Computed values

Within r2SCAN + T-matrix and Boltzmann transport, Li on In's site in bixbyite In2O3 (space group Ia-3) (C2-symmetric In site, charge +1, 1 unpaired electron, no free-carrier scattering) (remark: this method missed its lab check on dopants that give free carriers; the defect's scattering is probably a little low; leaves out scattering by the defect's spin or reorientation; rough, as an atom is too loosely held to be harmonic) is found to have a phononic thermal conductivity at 300 K with 1 × 10¹⁷ defects per cubic centimeter of 13.4 W/m-K, a κ<sub>lat</sub>(300 K) at a defect concentration of 1×10¹⁸ cm⁻³ of 13.4 W/m-K, a phonon thermal conductivity at 300 K and a defect density of 1 × 10¹⁹ cm⁻³ of 12.8 W/m-K and a lattice contribution to the thermal conductivity at 300 K with 1 × 10²⁰ defects per cm³ of 9.65 W/m-K.
The point defect N<sub>i</sub> in 4H-SiC (polytype 4H, defect charge -1, defect conc. 1E20/cm3, excl. free-carrier scattering, directional avg.) was studied in PBEsol (partly with r2SCAN force constants) + T-matrix and Boltzmann transport (remark: the same calculation in r2SCAN missed its lab check on dopants that give free carriers; the defect's scattering is probably a little low; from a small supercell, whose images affect the defect strongly), where its lattice thermal conductivity κ<sub>L</sub> at 300 K for a boundary mean free path of 20 nm equals 24.8 W/m-K, its lattice thermal conductivity κ<sub>L</sub> at 300 K for a boundary mean free path of 100 nm equals 52.5 W/m-K and its lattice thermal conductivity κ<sub>L</sub> at 300 K for a boundary mean free path of 1000 nm equals 86.4 W/m-K.
Within HSE06 (partly with r2SCAN force constants) + T-matrix and Boltzmann transport, Pb on In's site in ZnInGaO4 (space group R3m) (ordered model, charge +1, no free-carrier scattering, 1e20 defects/cm³, averaged over directions) (remark: the same calculation in r2SCAN missed its lab check on dopants that give free carriers; the defect's scattering is probably a little low; the real, disordered material conducts heat much less well) is found to have a lattice thermal conductivity at 300 K with defect scattering from force-constant changes only of 24.0 W/m-K.
The point defect Fe<sub>i</sub> in beta-Ga<sub>2</sub>O<sub>3</sub> (space group No. 12) (charge state +3, 5 unpaired electrons, free-carrier scattering neglected, defect concentration 1 × 10²⁰ cm⁻³, directionally averaged) was studied in r2SCAN + T-matrix and Boltzmann transport (remark: this method missed its lab check on dopants that give free carriers; the defect's scattering is probably a little low; leaves out scattering by the defect's spin or reorientation), where its lattice thermal conductivity κ<sub>L</sub> at 300 K for a boundary mean free path of 20 nm equals 4.41 W/m-K, its lattice thermal conductivity κ<sub>L</sub> at 300 K for a boundary mean free path of 100 nm equals 6.37 W/m-K and its lattice thermal conductivity κ<sub>L</sub> at 300 K for a boundary mean free path of 1000 nm equals 9.42 W/m-K.